Computed values

We ran r²SCAN-D4/SMD//B3LYP-D4 on water attack on SiH(SiH3)2-H (a cluster analogue of silicon) with Si–H bond rupture in aqueous media (no further explicit waters, etchant at 1 mol/L, direct path with no adduct) (remark: this method missed its lab check) and found that its G_rel of the reactant complex (RC) at 25 °C, with the infinitely separated reactants set to zero is 10.7 kJ/mol, its transition-state Gibbs energy with respect to the separated reactants at 25 °C (Si-O bond forming, Si-H bond breaking, hydrogen transfer) is 167.6 kJ/mol and its relative free energy of the product complex (PC) at 25 °C, with the sum of the isolated reactants set to zero is -32.7 kJ/mol.
When hydrolysis of the Y–O bond in the Y2O3 cluster model Y(OH)2(H2O)-OY(OH)2(H2O) by H2O in aqueous solution (3 further explicit waters, in pure water, hydrolysis) is calculated with ωB97M-V/SMD//B3LYP-D4 (remark: this method missed its lab check; includes the metal's uptake of water; the metal may hold too few waters; forms with a further bridge, which can be much lower, were left out), the G_rel of the reactant complex (RC) at 25 °C, with the infinitely separated reactants set to zero is -45.1 kJ/mol and the relative free energy of the product complex (PC) at 25 °C, with the sum of the isolated reactants set to zero is -6.1 kJ/mol.
When Si–O bond cleavage in Si(OSiH3)2(OH)-OSiH3 (a cluster model of SiO2) by HF2⁻ in aqueous solution (3 further explicit waters, etchant at 1 mol/L, associative path) is calculated with ωB97M-V/C-PCM//B3LYP-D4 (remark: this method missed its lab check), the G_rel of the reactant complex (RC) at 25 °C, with the infinitely separated reactants set to zero is 23.2 kJ/mol, the ΔG‡(TS1) relative to separated reactants (Si–F formation + 2 H transfers, 25 °C) is 47.2 kJ/mol, the free-energy difference at 25 °C (first intermediate, an adduct, minus separated reactants) is 34.9 kJ/mol, the relative free energy of the second transition structure (H transfer) at 25 °C, with the sum of the isolated reactants set to zero is 44.1 kJ/mol, the relative free energy at 25 °C of the adduct formed as the second intermediate, with the sum of the isolated reactants set to zero is 40.4 kJ/mol and the free energy at 25 °C of the third activated complex (cleavage of the Si-O bond) with the separated reactants taken as zero is 48.1 kJ/mol.
When the aqueous oxidation of the Si-H bond of Si(AsH2)(SiH3)(OH)-H (a cluster model of silicon with arsenic) by peracetic acid (3 further explicit waters, etchant at 1 mol/L, one-step oxidation) is calculated with LC-ωPBE-D3(BJ)/SMD//B3LYP-D4 (remark: this method missed its lab check), the G_rel of the reactant complex (RC) at 25 °C, with the infinitely separated reactants set to zero is 16.6 kJ/mol, the Gibbs energy of the transition state relative to the separated reactants (Si-O forms, H-O forms, Si-H breaks, O-O breaks and H transfer, 25 °C) is 131.5 kJ/mol and the relative free energy of the product complex (PC) at 25 °C, with the sum of the isolated reactants set to zero is -432.5 kJ/mol.
We ran ωB97M-V/C-PCM//B3LYP-D4 on the oxidative attack of HO2⁻ on the Si–Si bond of the Si(OH)3–SiH2OH cluster model of Si in water (3 further explicit waters, etchant at 1 mol/L, multistep oxidation) (remark: this method missed its lab check) and found that its G_rel of the reactant complex (RC) at 25 °C, with the infinitely separated reactants set to zero is -23.2 kJ/mol, its Gibbs free energy of the first intermediate (bond intact) relative to the separated reactants at 25 °C is -19.7 kJ/mol, its Gibbs energy of the second transition state relative to the separated reactants (Si-O forms and Si-O breaks, 25 °C) is -2.3 kJ/mol, its relative free energy at 25 °C of the adduct formed as the second intermediate, with the sum of the isolated reactants set to zero is -15.1 kJ/mol, its Gibbs energy of the third transition state relative to the separated reactants (Si-O forms, Si-Si breaks, O-O breaks and H transfer, 25 °C) is 3.9 kJ/mol and its relative free energy of the product complex (PC) at 25 °C, with the sum of the isolated reactants set to zero is -610.6 kJ/mol.
When the aqueous cleavage of the Sc-O bond of Sc(OH)F(H2O)-OSc(OH)2(H2O) (a cluster model of Sc2O3) by F⁻ (3 further explicit waters, etchant at 1 mol/L, a path on which the metal first binds the new group) is calculated with ωB97M-V/SMD//B3LYP-D4 (remark: this method missed its lab check; includes the metal's uptake of water; the metal may hold too few waters; forms with a further bridge, which can be much lower, were left out), the G_rel of the reactant complex (RC) at 25 °C, with the infinitely separated reactants set to zero is -61.1 kJ/mol, the ΔG_TS1 relative to the sum of the isolated reactants (Sc–F bond making, T = 25 °C) is -28.3 kJ/mol, the ΔG(separated reactants → intermediate) at 25 °C, with the bond still intact and a new ligand other than water on the metal is -89.8 kJ/mol, the ΔG_TS2 relative to the free reactants (Sc-O breaking, T = 25 °C) is -37.3 kJ/mol and the relative free energy of the product complex (PC) at 25 °C, with the sum of the isolated reactants set to zero is -64.2 kJ/mol.
We ran r²SCAN-D4/SMD//B3LYP-D4 on the aqueous cleavage of the Si-C bond of Si(OH)3-CH=CH2 (a cluster model of a low-k film, as made or after a plasma) by water (3 further explicit waters, in pure water, direct path with no adduct) (remark: this method missed its lab check) and found that its G_rel of the reactant complex (RC) at 25 °C, with the infinitely separated reactants set to zero is 8.8 kJ/mol, its Gibbs energy of the transition state relative to the separated reactants (Si-O forms, Si-C breaks and 4 H transfers, 25 °C) is 141.1 kJ/mol and its relative free energy of the product complex (PC) at 25 °C, with the sum of the isolated reactants set to zero is -82.3 kJ/mol.
When the aqueous cleavage of the Si-Si bond of SiH2(OH)-Si(SiH3)(GeH3)2 (a cluster model of SiGe) by OH⁻ (3 further explicit waters, etchant at 1 mol/L, direct path with no adduct) is calculated with ωB97M-V/C-PCM//B3LYP-D4 (remark: this method missed its lab check), the G_rel of the reactant complex (RC) at 25 °C, with the infinitely separated reactants set to zero is -11.5 kJ/mol, the Gibbs free energy of TS1 (Si–O formation, Si–Si cleavage and H transfer) relative to the separated reactants at 25 °C is 52.0 kJ/mol, the ΔG(INT) relative to isolated reactants (bond cleaved, new group on central atom, T = 25 °C) is -52.6 kJ/mol, the relative free energy of the second transition structure (H transfer) at 25 °C, with the sum of the isolated reactants set to zero is -25.5 kJ/mol and the relative free energy of the product complex (PC) at 25 °C, with the sum of the isolated reactants set to zero is -89.9 kJ/mol.
We ran PBE0-D3(BJ)/SMD//B3LYP-D4 on the aqueous cleavage of the Si-O bond of SiF3-OB(OH)3⁻ (a cluster model of borosilicate glass) by water (3 further explicit waters, in pure water, associative path) (remark: this method missed its lab check) and found that its G_rel of the reactant complex (RC) at 25 °C, with the infinitely separated reactants set to zero is 9.4 kJ/mol, its ΔG_TS1 relative to the sum of the isolated reactants (Si–O bond making, T = 25 °C) is 27.7 kJ/mol, its free-energy difference at 25 °C (first intermediate, an adduct, minus separated reactants) is 19.3 kJ/mol, its relative free energy at 25 °C of the adduct formed as the second intermediate, with the sum of the isolated reactants set to zero is -1.2 kJ/mol, its Gibbs free energy of TS3 (H transfer) relative to the separated reactants at 25 °C is 15.9 kJ/mol and its ΔG(INT3, adduct) vs. separated reactants at 25 °C is 5.4 kJ/mol.
We ran ωB97M-V/C-PCM//B3LYP-D4 on the aqueous cleavage of the Si-O bond of SiH(OH)2-OSiH3 (a cluster model of hydrogen silsesquioxane) by acid hydrolysis with H3O⁺ (3 further explicit waters, etchant at 1 mol/L, associative path) (remark: this method missed its lab check; probably too high, as the hydronium must stay beside the bond) and found that its G_rel of the reactant complex (RC) at 25 °C, with the infinitely separated reactants set to zero is 37.8 kJ/mol, its ΔG_TS1 referenced to the separate reactants (Si–O bond making and H transfer, T = 25 °C) is 82.6 kJ/mol, its ΔG(INT) vs. separated reactants (adduct, 25 °C) is 75.4 kJ/mol, its ΔG(TS2, Si–O cleavage + H transfer) vs. separated reactants at 25 °C is 80.7 kJ/mol and its relative free energy of the product complex (PC) at 25 °C, with the sum of the isolated reactants set to zero is 49.7 kJ/mol.
We ran ωB97M-V/C-PCM//B3LYP-D4 on the H2O2-induced oxidation in water of the Ge–Si linkage in a Ge(SiH3)(OH)2–SiH3 cluster representing SiGe (1 further explicit water, etchant at 1 mol/L, multistep oxidation) (remark: this method missed its lab check) and found that its G_rel of the reactant complex (RC) at 25 °C, with the infinitely separated reactants set to zero is 19.6 kJ/mol, its ΔG‡(TS1) relative to separated reactants (Si–O formation + 2 H transfers, 25 °C) is 90.1 kJ/mol, its Gibbs free energy of the first intermediate (bond intact) relative to the separated reactants at 25 °C is 88.9 kJ/mol, its ΔG_TS2 relative to the free reactants (Ge-Si breaking, T = 25 °C) is 97.6 kJ/mol, its G(INT2) − G(separated reactants) at 25 °C (bond cleaved, no new bond in its place) is 26.0 kJ/mol and its Gibbs energy of the third transition state relative to the separated reactants (Ge-O forms, O-O breaks and 2 H transfers, 25 °C) is 68.5 kJ/mol.
We ran LC-ωPBE-D3(BJ)/SMD//B3LYP-D4 on Si-O bond breaking by HCl in the water-solvated Si(OSiH3)2(CH3)-OSiH3 cluster model of a low-permittivity organosilicate (3 further explicit waters, etchant at 1 mol/L, its parts already together, direct path with no adduct) (remark: this method missed its lab check) and found that its G_rel of the reactant complex (RC) at 25 °C, with the infinitely separated reactants set to zero is 35.1 kJ/mol, its ΔG‡ relative to separated reactants (Si–Cl forming, Si–O breaking, 2 H transfers, 25 °C) is 90.2 kJ/mol and its relative free energy of the product complex (PC) at 25 °C, with the sum of the isolated reactants set to zero is 65.6 kJ/mol.
When hydrolysis of the Si–Ge bond in the SiGe cluster model SiH3-GeH3 by H2O in aqueous solution (3 further explicit waters, in pure water, direct path with no adduct) is calculated with PBE0-D3(BJ)/SMD//B3LYP-D4 (remark: this method missed its lab check), the G_rel of the reactant complex (RC) at 25 °C, with the infinitely separated reactants set to zero is 20.0 kJ/mol, the Gibbs energy of the first transition state relative to the separated reactants (Si-O forms, Si-Ge breaks and 2 H transfers, 25 °C) is 100.8 kJ/mol, the ΔG(INT) relative to isolated reactants (bond cleaved, new group on central atom, T = 25 °C) is 91.7 kJ/mol and the relative free energy of the product complex (PC) at 25 °C, with the sum of the isolated reactants set to zero is -27.5 kJ/mol.
When the Si etch reaction in which OH⁻(aq) accompanied by N(CH3)4⁺(aq) cleaves the Si-Si bond of the model cluster Si(SiH3)(OH)2-SiH3 (3 further explicit waters, etchant at 1 mol/L, its parts already together, associative path) is calculated with r²SCAN-D4/SMD//B3LYP-D4 (remark: this method missed its lab check), the G_rel of the reactant complex (RC) at 25 °C, with the infinitely separated reactants set to zero is -30.7 kJ/mol, the ΔG_TS1 relative to the sum of the isolated reactants (Si–O bond making, T = 25 °C) is 27.1 kJ/mol, the free-energy difference at 25 °C (first intermediate, an adduct, minus separated reactants) is 8.4 kJ/mol, the second-intermediate free energy referenced to the free reactants (bond broken, entering group bonded to the centre, 25 °C) is -22.7 kJ/mol, the Gibbs free energy of TS3 (H transfer) relative to the separated reactants at 25 °C is -30.5 kJ/mol and the relative free energy of the product complex (PC) at 25 °C, with the sum of the isolated reactants set to zero is -123.9 kJ/mol.
When the aqueous cleavage of the Ge-O bond of GeF3-OSiH3 (a cluster model of SiGe's oxide) by HCl (3 further explicit waters, etchant at 1 mol/L, its parts already together, associative path) is calculated with r²SCAN-D4/SMD//B3LYP-D4 (remark: this method missed its lab check), the G_rel of the reactant complex (RC) at 25 °C, with the infinitely separated reactants set to zero is 33.3 kJ/mol, the free-energy difference at 25 °C (first intermediate, an adduct, minus separated reactants) is -29.2 kJ/mol, the Gibbs free energy of TS2 (Ge–O bond formation with H transfer) relative to the separated reactants at 25 °C is -18.5 kJ/mol, the relative free energy at 25 °C of the adduct formed as the second intermediate, with the sum of the isolated reactants set to zero is -37.4 kJ/mol, the ΔG(INT3, adduct) vs. separated reactants at 25 °C is -42.7 kJ/mol and the G_rel of the 4th intermediate (adduct, 25 °C, separated reactants as reference) is -21.1 kJ/mol.
We ran DLPNO-CCSD(T)/CBS//B3LYP-D4 plus ωB97M-V/SMD solvation on the hydrolytic cleavage of Si–H by liquid water in the SiH2(GeH3)–H cluster representing SiGe (3 further explicit waters, in pure water, direct path with no adduct) (remark: this method missed its lab check) and found that its G_rel of the reactant complex (RC) at 25 °C, with the infinitely separated reactants set to zero is 24.8 kJ/mol, its ΔG_TS relative to the free reactants at 25 °C (Si–O formed, Si–H broken, 4 H transferred) is 145.2 kJ/mol and its relative free energy of the product complex (PC) at 25 °C, with the sum of the isolated reactants set to zero is -32.6 kJ/mol.
When the aqueous cleavage of the Ga-O bond of [Ga(OH)3-OSi(OH)3]⁻ (a cluster model of a silicate of Ga) by water (3 further explicit waters, in pure water, hydrolysis) is calculated with ωB97M-V/C-PCM//B3LYP-D4 (remark: this method missed its lab check; includes the metal's uptake of water; the metal may hold too few waters; forms with a further bridge, which can be much lower, were left out), the G_rel of the reactant complex (RC) at 25 °C, with the infinitely separated reactants set to zero is -9.7 kJ/mol, the G(TS) − ΣG(isolated reactants) for Ga–O bond cleavage at 25 °C is 68.0 kJ/mol and the relative free energy of the product complex (PC) at 25 °C, with the sum of the isolated reactants set to zero is 5.2 kJ/mol.
We ran ωB97M-V/SMD//B3LYP-D4 on the aqueous cleavage of the Mo-O bond of MoO2(OH)-OMoO2OH (a cluster model of MoO3) by HF2⁻ (3 further explicit waters, etchant at 1 mol/L, a path on which the metal first binds the new group) (remark: this method missed its lab check; includes the metal's uptake of water; the metal may hold too few waters; forms with a further bridge, which can be much lower, were left out) and found that its G_rel of the reactant complex (RC) at 25 °C, with the infinitely separated reactants set to zero is -4.6 kJ/mol, its ΔG_TS1 referenced to the separate reactants (Mo–F bond making and H transfer, T = 25 °C) is 8.8 kJ/mol, its free energy of intermediate 1 (bond not yet cleaved, new ligand other than water bound to the metal) at 25 °C with respect to the separated reactants is -22.0 kJ/mol, its Gibbs free energy of TS2 (Mo–F bond formation with H transfer) relative to the separated reactants at 25 °C is -12.9 kJ/mol, its G_rel of intermediate 2 after coordination of a new non-water ligand to the metal and before bond cleavage (25 °C, reference: separated reactants) is -40.4 kJ/mol and its relative free energy of the product complex (PC) at 25 °C, with the sum of the isolated reactants set to zero is 1.9 kJ/mol.
We ran r²SCAN-D4/SMD//B3LYP-D4 on the aqueous cleavage of the Al-O bond of Al(OH)2(H2O)-OSi(OH)3 (a cluster model of a silicate of Al) by acetic acid (3 further explicit waters, etchant at 1 mol/L, a path on which the metal first binds the new group) (remark: this method missed its lab check; includes the metal's uptake of water; the metal may hold too few waters; forms with a further bridge, which can be much lower, were left out) and found that its G_rel of the reactant complex (RC) at 25 °C, with the infinitely separated reactants set to zero is -26.7 kJ/mol, its ΔG_TS1 relative to the sum of the isolated reactants (Al–O bond making, T = 25 °C) is -16.3 kJ/mol, its free energy of intermediate 1 (bond not yet cleaved, new ligand other than water bound to the metal) at 25 °C with respect to the separated reactants is -29.1 kJ/mol, its relative free energy of the second transition structure (H transfer) at 25 °C, with the sum of the isolated reactants set to zero is -17.3 kJ/mol, its G_rel of intermediate 2 after coordination of a new non-water ligand to the metal and before bond cleavage (25 °C, reference: separated reactants) is -13.9 kJ/mol and its free energy at 25 °C of the third activated complex (cleavage of the Al-O bond) with the separated reactants taken as zero is 7.6 kJ/mol.
We ran LC-ωPBE-D3(BJ)/SMD//B3LYP-D4 on the aqueous cleavage of the Si-O bond of Si(CH(CH3)2)(OH)2-OSiH3 (a cluster model of a low-k film or a silane's monolayer) by HF (3 further explicit waters, etchant at 1 mol/L, associative path) (remark: this method missed its lab check) and found that its G_rel of the reactant complex (RC) at 25 °C, with the infinitely separated reactants set to zero is 21.0 kJ/mol, its ΔG_TS1 referenced to the separate reactants (Si–F bond making and H transfer, T = 25 °C) is 70.5 kJ/mol, its free-energy difference at 25 °C (first intermediate, an adduct, minus separated reactants) is 66.0 kJ/mol, its relative free energy at 25 °C of the adduct formed as the second intermediate, with the sum of the isolated reactants set to zero is 52.5 kJ/mol, its free energy at 25 °C of the third activated complex (cleavage of the Si-O bond) with the separated reactants taken as zero is 56.9 kJ/mol and its relative free energy of the product complex (PC) at 25 °C, with the sum of the isolated reactants set to zero is 17.5 kJ/mol.
When hydrolytic cleavage of the indium–nitrogen bond of the InN model compound In(OH)2(H2O)-NHIn(OH)2(H2O) by H3O⁺ in aqueous acid (3 further explicit waters, etchant at 1 mol/L, hydrolysis) is calculated with PBE0-D3(BJ)/SMD//B3LYP-D4 (remark: this method missed its lab check; includes the metal's uptake of water; the metal may hold too few waters; forms with a further bridge, which can be much lower, were left out), the G_rel of the reactant complex (RC) at 25 °C, with the infinitely separated reactants set to zero is -68.6 kJ/mol, the Gibbs energy of the transition state relative to the separated reactants (In-N breaks and 2 H transfers, 25 °C) is 3.3 kJ/mol and the relative free energy of the product complex (PC) at 25 °C, with the sum of the isolated reactants set to zero is -67.9 kJ/mol.
We ran ωB97M-V/C-PCM//B3LYP-D4 on the aqueous cleavage of the Ge-H bond of Ge(GeH3)F2-H (a cluster model of germanium) by HF (3 further explicit waters, etchant at 1 mol/L, associative path) (remark: this method missed its lab check) and found that its G_rel of the reactant complex (RC) at 25 °C, with the infinitely separated reactants set to zero is 35.1 kJ/mol, its ΔG_TS1 referenced to the separate reactants (Ge–F bond making and H transfer, T = 25 °C) is 29.8 kJ/mol, its ΔG(INT) vs. separated reactants (adduct, 25 °C) is 33.6 kJ/mol, its Gibbs energy change from the separated reactants to transition state 2 (Ge–H bond scission accompanied by hydrogen transfer) at 25 °C is 118.8 kJ/mol and its relative free energy of the product complex (PC) at 25 °C, with the sum of the isolated reactants set to zero is -9.8 kJ/mol.
When the aqueous cleavage of the Si-N bond of SiF3-NHSiH3 (a cluster model of silicon nitride) by H3PO4 (3 further explicit waters, etchant at 1 mol/L, associative path) is calculated with PBE0-D3(BJ)/SMD//B3LYP-D4 (remark: this method missed its lab check), the G_rel of the reactant complex (RC) at 25 °C, with the infinitely separated reactants set to zero is 21.9 kJ/mol, the ΔG_TS1 relative to the sum of the isolated reactants (Si–O bond making, T = 25 °C) is 31.4 kJ/mol, the free-energy difference at 25 °C (first intermediate, an adduct, minus separated reactants) is 10.4 kJ/mol, the relative free energy of the second transition structure (H transfer) at 25 °C, with the sum of the isolated reactants set to zero is 16.0 kJ/mol, the relative free energy at 25 °C of the adduct formed as the second intermediate, with the sum of the isolated reactants set to zero is -13.7 kJ/mol and the Gibbs energy of the third activated complex (Si-O bond forming) minus the summed Gibbs energies of the individual reactants at 25 °C is 11.2 kJ/mol.
We ran PBE0-D3(BJ)/SMD//B3LYP-D4 on Si-O bond cleavage in Si(OH)F2-OH by H3PO4 in aqueous solution (3 further explicit waters, etchant at 1 mol/L, associative path) (remark: this method missed its lab check) and found that its G_rel of the reactant complex (RC) at 25 °C, with the infinitely separated reactants set to zero is 10.0 kJ/mol, its ΔG_TS1 relative to the sum of the isolated reactants (Si–O bond making, T = 25 °C) is 34.5 kJ/mol, its free-energy difference at 25 °C (first intermediate, an adduct, minus separated reactants) is 17.2 kJ/mol, its relative free energy at 25 °C of the adduct formed as the second intermediate, with the sum of the isolated reactants set to zero is 28.9 kJ/mol, its ΔG(INT3, adduct) vs. separated reactants at 25 °C is 30.1 kJ/mol and its free energy at 25 °C of the third activated complex (cleavage of the Si-O bond) with the separated reactants taken as zero is 32.6 kJ/mol.